Task: estimate the HSE06 result for HfSi₄TiZr₄ (space group #83).
Answer: average volume per atom 18 Å³/atom

Task: estimate the LDA result for BaCaO₆RuSr (space group #216) (remark: not the ground state).
Answer: magnetization M 0.1 μB per atom

Q: What does MACE-MPA-0 (machine-learned potential) give for As₃GaIn₅P₃ (space group #8) (remark: without LO-TO splitting)?
A: The maximum zone-center phonon frequency (no LO-TO splitting) is 314 cm-1.

Q: What does r2SCAN+D3(BJ) give for C₆H₄ClNO (space group #4) (-2% biaxial strain in the (100) plane)?
A: The conduction-band effective mass is 3.31 mₑ.